Calculated properties

Q: What does DD-PBE0 on HSE06 geometries give for the sulfur-germanium pair (S_N–Ge_Al) in w-AlN (charge +1, spin 1/2, about Cs symmetry, nucleus: Al with 4 N at 1.89 to 1.90 Å, 3.33 Å from the atom with the most spin) (remark: this charge is never the stable one)?
A: The ²⁷Al nuclear quadrupole coupling constant (NQCC) is 1.33 MHz and the Voronoi atomic spin population ρ is 0.014 electrons.